DFT results

Crystal	Space group	Theory	Effective mass of electrons [mₑ]
Cs2TlGaF6	Fm-3m	r²SCAN	1.20
AlVO3	P1	r²SCAN+U	3.00
Ca$_2$GeSe$_4$	No. 40	r²SCAN+rVV10	0.45
CsSe$_3$Sn	No. 2	r²SCAN+rVV10	0.61